When the reaction O-H* + acetone → O-(acetone·H)* on amorphous HfO2 with 6.7 OH per nm² (1.19 nm² cell) is calculated with HSE06-D3(BJ)//r2SCAN+rVV10 (remark: not checked against measurements; includes a surface proton's move; one patch of a glass that a learned potential made), the reaction energy (from the separated reactants to the adsorbed products) is -0.59 eV. We ran r2SCAN+rVV10 on tetrakis(ethylmethylamido)hafnium adsorbed on α-cristobalite SiO2(101) with 4.9 Cl per nm² (1.63 nm² cell) and found that its change in the cell's dipole moment on adsorption (positive if its positive end points outward) is 0.00 e Å, its zero-point correction to the adsorption energy is 0.03 eV and its harmonic entropy of adsorption (250 °C, 1 bar) is -219 J/(mol K). When the reaction [C4H9S]* + SiH(NMe2)3 → NMe2* + [C4H9S]SiH(NMe2)2 (SiH(NMe2)3 = tris(dimethylamino)silane) at a full inhibitor layer of butanethiol (bound by BuSH → C4H9S* + ½ H2; 5.7 per nm²) on Ru (0001), bare (10 Pa gas pressure, 1.57 nm² cell) is calculated with transition-state theory on rev-vdW-DF2//r2SCAN+rVV10 (remark: not checked against measurements; from a constrained structure, not a true saddle; the final products' energy is unknown; with estimated vibrations), the log10 of the net rate per site in s⁻¹, ignoring competing reactions (150 °C) is -77.7, the log10 of the net rate per site in s⁻¹, ignoring competing reactions (250 °C) is -63.6 and the log10 of the net rate per site in s⁻¹, ignoring competing reactions (350 °C) is -54.0. We ran transition-state theory on r2SCAN+rVV10 on tris(dimethylamino)silane adsorbed on a full inhibitor layer of butanethiol (bound by BuSH → C4H9S* + ½ H2; 6.1 per nm²) on W (110), bare (10 Pa gas pressure, 1.48 nm² cell) (remark: not checked against measurements; with estimated vibrations) and found that its log10 of the equilibrium fractional coverage by the intact molecule, ignoring reactions (250 °C) is -10.8. When GaCl3 adsorbed on a full inhibitor layer of aniline (bound by aniline → C6H6N* + ½ H2; 4.5 per nm²), less one molecule per cell, on bare TiN(100) (1.78 nm² cell, gas at 10 Pa) is calculated with transition-state theory on rev-vdW-DF2//r2SCAN+rVV10 (remark: not checked against measurements; with estimated vibrations), the log10 of the equilibrium fractional coverage by the intact molecule, ignoring reactions (250 °C) is 0.0.